[rev-vdW-DF2] CO adsorbed on O-precovered Ru(0001) with 11.8 O atoms per nm², surface cell area 1.02 nm²: closest C(ads)–Ru(surf) contact = 1.92 Å, r(C–O) within the adsorbate = 1.15 Å
[transition-state theory on HSE06-D3(BJ)//r2SCAN+rVV10] β-Si3N4(0001) with 6.0 OH and 6.0 NH per nm², reaction O-H* + HfCp2Me2 → O-Hf(C5H5)Me2* + CpH (HfCp2Me2 = bis(cyclopentadienyl)dimethylhafnium), 1.50 nm² cell, gas at 10 Pa (remark: r2SCAN+rVV10 missed its lab check on sticking probabilities; the slab has a lower form; with estimated vibrations): common logarithm of the forward reaction rate coefficient (per second, from the adsorbed state) at 250 °C = -4.7